Computed values

* β-Li₃PO₄, gap: HSE06, wavelength: 589, thickness: 500: r2SCAN calculated Kane energy EP of the lowest direct interband transition 0.00 eV